DFT results

Calculations on the TaW4Mo4 (100) surface (I4/mmm, No. 139) (9.5 Å thick film) with DFT-PBEsol (remark: doubtful) yield a density of states within about 0.2 eV of the Fermi level of 0.871 states/eV per atom. Calculations on the CaZn2Bi2 (10-11) surface (P-3m1, No. 164) (7.0 Å thick film) with r²SCAN+SOC yield a density of states within about 0.2 eV of the Fermi level of 0.051 states/eV per atom. Calculations on the (100) surface of Ag7Cu (Cmmm) (11.7 Å film) with DFT-r2SCAN yield a density of states within about 0.2 eV of the Fermi level of 0.250 states/eV per atom. Calculations on the perovskite YRuO3 (100) surface (8.7 Å thick film) with DFT-PBEsol yield a density of states within about 0.2 eV of the Fermi level of 0.569 states/eV per atom, a spin polarisation near the Fermi level of -7.16 % and a largest spin moment on one atom of 0.194 μB. With BEEF-vdW, we obtain for a (001) surface slab of RuFeIr3 (~10 Å thick, indexed on the ordered crystal's axes, outermost Ir replaced by Pd) a density of states within about 0.2 eV of the Fermi level of 1.274 states/eV per atom, a spin polarisation near the Fermi level of 4.40 % and a largest spin moment on one atom of 2.215 μB. Calculations on SnSb3 (R-3m, No. 166) with DFT-r2SCAN yield a density of states within about 0.2 eV of the Fermi level of 0.282 states/eV per atom. With DFT-PBEsol, we obtain for the SrMgAg2Zn2 (11-20) surface (P-3m1, No. 164) (4.5 Å thick film) (remark: doubtful) a density of states within about 0.2 eV of the Fermi level of 0.604 states/eV per atom. Calculations on the CoAu2AgIn (11-20) surface (P3m1, No. 156) (8.7 Å thick film) with r²SCAN+rVV10 yield a density of states within about 0.2 eV of the Fermi level of 0.378 states/eV per atom, a spin polarisation near the Fermi level of -8.10 % and a largest spin moment on one atom of 1.997 μB. With r²SCAN+SOC, we obtain for the (110) surface of V3Mo2Rh (P4/mmm) (8.6 Å film) a density of states within about 0.2 eV of the Fermi level of 1.073 states/eV per atom. Calculations on WC-type hafnium monosulfide (P-6m2, No. 187) with WC yield a density of states within about 0.2 eV of the Fermi level of 0.070 states/eV per atom. With HSEsol, we obtain for a (101) surface slab of Sc3CuAl2 (roughly 12 Å in thickness, corresponding to a {310} face of the cubic parent) a density of states within about 0.2 eV of the Fermi level of 0.389 states/eV per atom. With DFT-PBEsol, we obtain for Zn2InSb2 (P-3m1, No. 164) a density of states within about 0.2 eV of the Fermi level of 0.314 states/eV per atom. Calculations on the Mg2RhAl3 (10-10) surface (P6_3/mmc, No. 194) (9.1 Å thick film) with DFT-PBEsol (remark: doubtful) yield a density of states within about 0.2 eV of the Fermi level of 0.458 states/eV per atom. Calculations on a (001) surface slab of thorium(IV) carbide (ThC) (approximately 8 Å thick, with Nb on the outermost Th sites) with DFT-PBEsol yield a density of states within about 0.2 eV of the Fermi level of 0.559 states/eV per atom. Calculations on the Au2Cu3Al2 (001) surface (C2/m, No. 12) (18.9 Å thick film) with DFT-HSE06 yield a density of states within about 0.2 eV of the Fermi level of 0.264 states/eV per atom. With rev-vdW-DF2, we obtain for a (001) surface slab of Pd2Au5Ag2 (~8 Å thick, indexed on the ordered crystal's axes, outermost Au replaced by Cu) (remark: doubtful) a density of states within about 0.2 eV of the Fermi level of 0.285 states/eV per atom. With HSEsol, we obtain for the Sc2SbS (11-20) surface (R3m, No. 160) (3.7 Å thick film) a density of states within about 0.2 eV of the Fermi level of 0.425 states/eV per atom. Calculations on the MgZr2Sn (100) surface (I4/mmm, No. 139) (8.6 Å thick film) with DFT-HSE06 yield a density of states within about 0.2 eV of the Fermi level of 0.693 states/eV per atom. With DFT-PBEsol, we obtain for a (001) surface slab of Ni8Ga2Sb (~11 Å thick, indexed on the ordered crystal's axes, outermost Ni replaced by Pt) a density of states within about 0.2 eV of the Fermi level of 0.846 states/eV per atom. With DFT-PBEsol, we obtain for the (100) surface of Ge3C (Imm2) (9.3 Å film) a density of states within about 0.2 eV of the Fermi level of 0.378 states/eV per atom. Calculations on the CaIr2GaSi (100) surface (P4/nmm, No. 129) (4.1 Å thick film) with r²SCAN+SOC (remark: doubtful) yield a density of states within about 0.2 eV of the Fermi level of 0.512 states/eV per atom. Calculations on Ni3Fe (P6_3/mmc, No. 194) with DFT-PBEsol yield a density of states within about 0.2 eV of the Fermi level of 0.802 states/eV per atom, a spin polarisation near the Fermi level of -58.84 % and a largest spin moment on one atom of 2.803 μB. In the lab, Ni3Fe (Cu3Au type, Pm-3m) shows an ordered moment of 2.97 μB (for Fe, ordered, neutron diffraction). With DFT-r2SCAN, we obtain for SmCuSi (P6_3/mmc, No. 194) a density of states within about 0.2 eV of the Fermi level of 1.170 states/eV per atom, a spin polarisation near the Fermi level of 76.48 % and a largest spin moment on one atom of 5.476 μB. Calculations on the Y6Bi3TeSe2 (010) surface (C2/m, No. 12) (19.2 Å thick film) with r²SCAN+SOC yield a density of states within about 0.2 eV of the Fermi level of 0.475 states/eV per atom. With DFT-r2SCAN, we obtain for the Zr6FeCo5 (010) surface (Cmmm, No. 65) (20.0 Å thick film) a density of states within about 0.2 eV of the Fermi level of 0.579 states/eV per atom, a spin polarisation near the Fermi level of 23.54 % and a largest spin moment on one atom of 1.572 μB. With DFT-r2SCAN, we obtain for the MnFe3Co (110) surface (Imm2, No. 44) (6.0 Å thick film) a density of states within about 0.2 eV of the Fermi level of 0.934 states/eV per atom, a spin polarisation near the Fermi level of -67.77 % and a largest spin moment on one atom of 3.442 μB. With DFT-r2SCAN, we obtain for the FePdNi3 (001) surface (P-1, No. 2) (10.7 Å thick film) a density of states within about 0.2 eV of the Fermi level of 0.824 states/eV per atom, a spin polarisation near the Fermi level of -62.99 % and a largest spin moment on one atom of 3.413 μB. Calculations on ZrTa3Ga2 (Fmm2, No. 42) with BEEF-vdW yield a density of states within about 0.2 eV of the Fermi level of 0.507 states/eV per atom. With rev-vdW-DF2, we obtain for Hf2TaSe6 (C2/m, No. 12) a density of states within about 0.2 eV of the Fermi level of 0.320 states/eV per atom. Calculations on the VW2GeSi5 (010) surface (Fmm2, No. 42) (6.8 Å thick film) with SG4 yield a density of states within about 0.2 eV of the Fermi level of 0.675 states/eV per atom. With HSEsol, we obtain for the (110) surface of La4AgIn (P4/mmm) (8.3 Å film) a density of states within about 0.2 eV of the Fermi level of 1.015 states/eV per atom. Calculations on the Sc3BiTe2 (110) surface (I4/mmm, No. 139) (11.7 Å thick film) with r²SCAN-L yield a density of states within about 0.2 eV of the Fermi level of 0.711 states/eV per atom.